compound, space group, case, theory, remark, result
ordered Mg0.125Zn0.875O, "R3m, No. 160", "Sn_Zn defect (site 4 of 7), 1 in 21", EV93, -, total magnetic moment per cell 0.001 μB; largest local spin magnetic moment μ_spin 0.000 μB
Li7AuN2, "Cmmm, No. 65", "C_N defect, 1 in 12", r²SCAN, -, total magnetic moment per cell 1 μB; largest local spin magnetic moment μ_spin 0.577 μB
Mo3N2, "R-3c, No. 167", -, r²SCAN, -, electronic density of states near the Fermi level (within about 0.2 eV) 0.555 states/eV per atom
Ga2AlBAs4, "R3m, No. 160", "V_Al^{0} defect, 72-atom cell", PBEsol, -, calculated E_gap (HOMO-LUMO) 0.000 eV
Au2Zn3 (0001) surface, "P-3m1, No. 164", 10.6 Å film, r²SCAN, doubtful, E_vac − EF 4.4 eV
InGaZnO4, "R3m, No. 160", "Zr_Ga defect, 1 in 4", r²SCAN, -, a 3.362 angstrom; cell parameter along the c axis 26.09 angstrom; avg. dopant–NN distance (5 neighbors) 2.029 angstrom; volumetric strain based on volume per atom 4.411 %
CaMg2S3, "P-3m1, No. 164", "Mg_i^{0} defect, 24-atom cell", r2SCAN+D3(BJ), "doubtful: the moment doesn't fit the electron count, so bands are partly filled on this k-mesh", total magnetic moment per cell 1.777 μB; largest local spin magnetic moment μ_spin 0.132 μB
SrPb2Te3, "C2/m, No. 12", -, r²SCAN, -, volume per atom 36 Å³ per atom